Computed values

At the r²SCAN level, LaIrPdAs<sub>2</sub> (P4/nmm, tetragonal) shows an electrons per atom (filled shells, La 5d) of 2.1, a band centre from the Fermi level (filled shells, La 5d) of -2.80 eV, an electrons per atom (filled shells, La 4f) of 0.2, a band centre from the Fermi level (filled shells, La 4f) of -1.89 eV, an electrons per atom (filled shells, Ir 5d) of 7.9 and a band centre from the Fermi level (filled shells, Ir 5d) of -3.33 eV.

At the r²SCAN level, Sc<sub>3</sub>RuGa<sub>3</sub>Ge<sub>2</sub> (P-62m, hexagonal) shows an electrons per atom (filled shells, Sc 3d) of 1.8, a band centre from the Fermi level (filled shells, Sc 3d) of -2.17 eV, an electrons per atom (filled shells, Ru 4d) of 7.5, a band centre from the Fermi level (filled shells, Ru 4d) of -2.06 eV, an electrons per atom (filled shells, Ga 4s) of 1.0 and a band centre from the Fermi level (filled shells, Ga 4s) of -7.05 eV.

At the r²SCAN level, CdZnSeS (P3m1, trigonal) shows an electrons per atom (filled shells, Cd 4d) of 10, a band centre from the valence band top (filled shells, Cd 4d) of -8.09 eV, an electrons per atom (filled shells, Zn 3d) of 10, a band centre from the valence band top (filled shells, Zn 3d) of -6.68 eV, an electrons per atom (filled shells, Se 4p) of 5.2 and a band centre from the valence band top (filled shells, Se 4p) of -2.21 eV.

At the r²SCAN level, ZrV<sub>3</sub>B<sub>4</sub> (Pmm2, orthorhombic) shows an electrons per atom (filled shells, Zr 4d) of 3.1, a band centre from the Fermi level (filled shells, Zr 4d) of -2.42 eV, an electrons per atom (filled shells, V 3d) of 3.9, a band centre from the Fermi level (filled shells, V 3d) of -2.02 eV, an electrons per atom (filled shells, B 2p) of 2.6 and a band centre from the Fermi level (filled shells, B 2p) of -4.04 eV.

At the r²SCAN level, Y<sub>2</sub>Pt<sub>9</sub>Sb (P4/mmm, tetragonal) shows an electrons per atom (filled shells, Y 4d) of 2.2, a band centre from the Fermi level (filled shells, Y 4d) of -3.51 eV, an electrons per atom (filled shells, Pt 5d) of 9.0, a band centre from the Fermi level (filled shells, Pt 5d) of -3.22 eV, an electrons per atom (filled shells, Sb 5s) of 1.7 and a band centre from the Fermi level (filled shells, Sb 5s) of -10.34 eV.

According to r²SCAN, Ti3Zn (Pm-3n) has an electrons per atom (filled shells, Ti 3d) of 3.1, a band centre from the Fermi level (filled shells, Ti 3d) of -1.14 eV, an electrons per atom (filled shells, Zn 3d) of 9.9 and a band centre from the Fermi level (filled shells, Zn 3d) of -7.13 eV.

At the r2SCAN+rVV10 level, hydrogen sulphide (Pbcm, orthorhombic) shows an electrons per atom (filled shells, H 1s) of 0.6, a band centre from the valence band top (filled shells, H 1s) of -4.83 eV, an electrons per atom (filled shells, S 3p) of 4.5 and a band centre from the valence band top (filled shells, S 3p) of -2.39 eV.

At the r²SCAN level, Zr<sub>3</sub>RhPt<sub>2</sub>ZnAl<sub>2</sub> (Amm2, orthorhombic) shows an electrons per atom (filled shells, Zr 4d) of 3.0, a band centre from the Fermi level (filled shells, Zr 4d) of -2.60 eV, an electrons per atom (filled shells, Rh 4d) of 8.5, a band centre from the Fermi level (filled shells, Rh 4d) of -2.87 eV, an electrons per atom (filled shells, Pt 5d) of 8.9 and a band centre from the Fermi level (filled shells, Pt 5d) of -4.20 eV.

According to r2SCAN+rVV10, C<sub>15</sub>H<sub>18</sub>ClNO<sub>2</sub> (P-1, triclinic) has an electrons per atom (filled shells, N 2p) of 3.7, a band centre from the valence band top (filled shells, N 2p) of -5.81 eV, an electrons per atom (filled shells, Cl 3p) of 5.1 and a band centre from the valence band top (filled shells, Cl 3p) of -3.41 eV.

At the r²SCAN level, RhRuTe4 (P21/c) shows an electrons per atom (filled shells, Rh 4d) of 8.3, a band centre from the Fermi level (filled shells, Rh 4d) of -3.26 eV, an electrons per atom (filled shells, Ru 4d) of 7.5, a band centre from the Fermi level (filled shells, Ru 4d) of -2.76 eV, an electrons per atom (filled shells, Te 5s) of 1.8 and a band centre from the Fermi level (filled shells, Te 5s) of -12.51 eV.

At the r²SCAN level, SrCrN2 (P21/c) shows an electrons per atom (filled shells, Cr 3d) of 4.4, a band centre from the valence band top (filled shells, Cr 3d) of -3.59 eV, an electrons per atom (filled shells, N 2p) of 4.3 and a band centre from the valence band top (filled shells, N 2p) of -4.19 eV.

At the r2SCAN+rVV10 level, Bi<sub>4</sub>Te<sub>3</sub> (R-3m, rhombohedral) shows an electrons per atom (filled shells, Te 5p) of 4.3 and a band centre from the Fermi level (filled shells, Te 5p) of -3.02 eV.